ordered K₁.₅Na₀.₅HOCl (Pm, no. 6)
functional: r²SCAN+D3(BJ)
remark: doubtful: it includes the strain energy of another functional's geometry
enthalpy of mixing ΔH_mix from the P21/m end members K₂HOCl and Na₂HOCl: 14.02 meV/atom